formula & space group & functional & D(E) averaged from about 0.2 eV below to about 0.2 eV above E_F [states/eV per atom] & avg. Fermi velocity v_F [10⁵ m/s] \\
\hline
Rh1 Ta1 & P4/mmm, No. 123 & M06-SX & 0.494 & 9.613 \\